First-principles data

Q: What does PBEsol ΔSCF on r2SCAN+rVV10 geometries give for a surface Ir atom (bonded to 9 Ir, and to O of the adsorbate; 1.2 Å below the adsorbate-free surface's top heavy atom) beside intact adsorbed acetic acid on Ir(111), with a quarter layer of O in fcc hollows (2×2) (coverage 0.98 per nm²) (remark: at best metastable, as a reacted form is lower)?
A: The Ir 4f7/2 core-level binding energy relative to E_F (calibrated against one experimental peak) is 60.54 eV and the E_B(Ir 4f7/2) − E_B(substrate Ir 4f7/2) is -0.27 eV.